First-principles data

| Compound | Case | Theory | Remark | Result |
|---|---|---|---|---|
| reaction Ru(tmm)(CO)3* → Ru(tmm)(CO)2* + CO* on Ru(0001) precovered with 1.9 tmm per nm² | 1.59 nm² cell, tmm: trimethylenemethane | RPBE//rev-vdW-DF2 | - | activation barrier from the adsorbed reactant 0.03 eV; energy of the transition state relative to the gas-phase reactant -0.12 eV |
| cleavage of SiFCH3* into CH3* and SiF* on PtSi(011) terminated by Si (axis convention b < a < c) | - | optB88-vdW//rev-vdW-DF2 | the same calculation in rev-vdW-DF2 missed its lab check | activation barrier from the adsorbed reactant 1.17 eV |
| the reaction CH2C(C)O* → CH2CO* + C* on Pt(111) | - | RPBE//rev-vdW-DF2 | - | activation barrier from the adsorbed reactant 0.82 eV |
| reaction Rh(Me-amd)* → Rh* + Me-amd* on Al/Rh-terminated RhAl(110) | Me-amd: N,N'-dimethylacetamidinate | rev-vdW-DF2 | this method missed its lab check | activation barrier from the adsorbed reactant 0.08 eV |
| SiH2(ads) → SiH(ads) + H(ads) on the Mo(111) surface | - | optB88-vdW//rev-vdW-DF2 | the same calculation in rev-vdW-DF2 missed its lab check | activation barrier from the adsorbed reactant 0.12 eV |
| HCHO(ads) → HCO(ads) + H(ads) on the Ni(111) surface | - | r2SCAN+rVV10//rev-vdW-DF2 | the same calculation in rev-vdW-DF2 missed its lab check | activation barrier from the adsorbed reactant 0.41 eV; energy of the transition state relative to the gas-phase reactant -0.90 eV |
| the reaction Ti(CH3)(Cp)* → Ti(Cp)* + CH3* on N/Ti-terminated TiN(100) | - | r2SCAN+rVV10//rev-vdW-DF2 | the same calculation in rev-vdW-DF2 missed its lab check; the saddle has no imaginary mode on a rigid slab | activation barrier from the adsorbed reactant 1.25 eV |
| the reaction Al(CH3)* → Al* + CH3* on Al-terminated θ-CuAl2(001) | - | r2SCAN+rVV10//rev-vdW-DF2 | the same calculation in rev-vdW-DF2 missed its lab check | activation barrier from the adsorbed reactant 0.44 eV |
| dissociation of adsorbed AlClI3 into AlClI2* and I* on Al-terminated Al3Ta(110) | - | optB88-vdW//rev-vdW-DF2 | the same calculation in rev-vdW-DF2 missed its lab check; a bond is so stretched that an adsorbate may be little more than its pieces | activation barrier from the adsorbed reactant 0.02 eV |
| scission of CHCHCHCHC* into CCHCHCHC* and H* on γ-TiAl(110) terminated by Al | - | rev-vdW-DF2 | this method missed its lab check | activation barrier from the adsorbed reactant 0.34 eV |
| reaction cyclo[CH2CH2CHCHCH]* → CpH* + H* on Si/Ti-terminated C54-TiSi2(131) (axes a < b < c) | - | RPBE//rev-vdW-DF2 | - | activation barrier from the adsorbed reactant 0.56 eV |
| MoO(NH3)(ad) → Mo(NH3)(ad) + O(ad) on β-Mo2N(001) (Mo/N-terminated) | - | RPBE//rev-vdW-DF2 | - | activation barrier from the adsorbed reactant 1.08 eV |
| reaction Sc(Me-amd)* → Sc* + Me-amd* on Sc/Si-terminated ScSi(010) (axes c < a < b) | Me-amd: N,N'-dimethylacetamidinate | rev-vdW-DF2 | this method missed its lab check; the program warned about an electronic state | activation barrier from the adsorbed reactant 1.39 eV |
| reaction (Cp)* → cyclo[CCHCHCHCH]* + H* on Rh(111) precovered with 4.0 CO per nm² | 1.01 nm² of surface per periodic cell | rev-vdW-DF2 | this method missed its lab check on clean surfaces' barriers | activation barrier from the adsorbed reactant 1.23 eV; reverse activation barrier from the separately adsorbed products 0.40 eV; energy of the transition state less that on the clean surface, both relative to the gas -0.19 eV |
| CCN* dissociation into CN* and C* on the Al/Sc-terminated Al3Sc(111) surface | - | r2SCAN+rVV10//rev-vdW-DF2 | the same calculation in rev-vdW-DF2 missed its lab check | activation barrier from the adsorbed reactant 1.62 eV |
| CH2N* → CH2* + N* step on the Si-terminated IrSi(011) slab (axes b < a < c) | - | RPBE//rev-vdW-DF2 | - | activation barrier from the adsorbed reactant 2.18 eV |